We ran ωB97M-V/SMD//B3LYP-D4 on the TS2 structure on the Mo–O cleavage pathway of MoO2(OH)-OMoO2OH (a molecular model of MoO3) reacting with HCl in water (3 further explicit waters, etchant at 1 mol/L, its parts already together, a path on which the metal first binds the new group; at this point: H transfer) and found that its Mo-O Wiberg bond order (bond to the leaving group) is 0.53, its intrinsic atomic orbital charge on the central Mo is 1.77 e and its intrinsic atomic orbital charge on the leaving O is -0.82 e.

When the second intermediate in the aqueous cleavage of the Mo-O bond of MoO2(OH)-OMoO2OH (a cluster model of MoO3) by H2O2 (keeping its O-O bond) (3 further explicit waters, etchant at 1 mol/L, a path on which the metal first binds the new group; at this point: with the bond whole and a new group other than water on the metal) is calculated with ωB97M-V/SMD//B3LYP-D4, the Mo-O Wiberg bond order (bond to the leaving group) is 0.72, the intrinsic atomic orbital charge on the central Mo is 1.91 e and the intrinsic atomic orbital charge on the leaving O is -0.84 e.

When the intermediate in the aqueous cleavage of the Mo-O bond of MoO2(OH)-OMoO2OH (a cluster model of MoO3) by H2SO4 (3 further explicit waters, etchant at 1 mol/L, its parts already together, a path on which the metal first binds the new group; at this point: with the bond whole and a new group other than water on the metal) is calculated with ωB97M-V/SMD//B3LYP-D4, the Mo-O Wiberg bond order (bond to the leaving group) is 0.71, the intrinsic atomic orbital charge on the central Mo is 1.87 e and the intrinsic atomic orbital charge on the leaving O is -0.77 e.

When the second intermediate in the aqueous cleavage of the Mo-O bond of MoO2(OH)-OMoO2OH (a cluster model of MoO3) by HF with H3O⁺ (3 further explicit waters, etchant at 1 mol/L, its parts already together, a path on which the metal first binds the new group; at this point: with the bond whole and a new group other than water on the metal) is calculated with ωB97M-V/SMD//B3LYP-D4, the Mo-O Wiberg bond order (bond to the leaving group) is 0.19, the intrinsic atomic orbital charge on the central Mo is 1.93 e, the intrinsic atomic orbital charge on the leaving O is -0.79 e and the Mo-F Wiberg bond order (new bond) is 0.63.

When the reaction intermediate for cleavage of the Mo–O bond in MoO2(OH)-OMoO2OH (MoO3 cluster model) by H3PO4 in aqueous solution (3 further explicit waters, etchant at 1 mol/L, a path on which the metal first binds the new group; at this point: with the bond whole and a new group other than water on the metal) is calculated with ωB97M-V/SMD//B3LYP-D4, the Mo-O Wiberg bond order (bond to the leaving group) is 0.91, the intrinsic atomic orbital charge on the central Mo is 1.97 e and the intrinsic atomic orbital charge on the leaving O is -0.80 e.

We ran ωB97M-V/SMD//B3LYP-D4 on the first transition state in the aqueous cleavage of the Mo-O bond of MoO2(OH)-OMoO2OH (a cluster model of MoO3) by two HF (3 further explicit waters, etchant at 1 mol/L, its parts already together, a path on which the metal first binds the new group; at this point: Mo-F forms) and found that its Mo-O Wiberg bond order (bond to the leaving group) is 0.80, its intrinsic atomic orbital charge on the central Mo is 1.94 e, its intrinsic atomic orbital charge on the leaving O is -0.81 e and its Mo-F Wiberg bond order (forming bond) is 0.04.

When the intermediate that forms as the H2PO4⁻ ion splits the Mo–O bond of an aqueous MoO2(OH)-OMoO2OH cluster used to model MoO3 (3 further explicit waters, etchant at 1 mol/L, a path on which the metal first binds the new group; at this point: with the bond whole and a new group other than water on the metal) is calculated with ωB97M-V/SMD//B3LYP-D4, the Mo-O Wiberg bond order (bond to the leaving group) is 0.77, the intrinsic atomic orbital charge on the central Mo is 1.92 e and the intrinsic atomic orbital charge on the leaving O is -0.81 e.

When the second intermediate along the reaction coordinate for Mo–O cleavage by HF2⁻ in water (MoO3 modeled as a MoO2(OH)-OMoO2OH cluster) (3 further explicit waters, etchant at 1 mol/L, a path on which the metal first binds the new group; at this point: with the bond whole and a new group other than water on the metal) is calculated with ωB97M-V/SMD//B3LYP-D4, the Mo-O Wiberg bond order (bond to the leaving group) is 0.68, the intrinsic atomic orbital charge on the central Mo is 1.94 e and the intrinsic atomic orbital charge on the leaving O is -0.83 e.

We ran ωB97M-V/SMD//B3LYP-D4 on MoO2(OH)-OMoO2OH in water (before any attack on the bond shown by the dash) and found that its Mo-O Wiberg bond order (bond to the leaving group) is 0.76, its intrinsic atomic orbital charge on the central Mo is 1.97 e, its intrinsic atomic orbital charge on the leaving O is -0.80 e, its HOMO energy is -11.493 eV and its LUMO energy (may be a diffuse state) is -0.696 eV.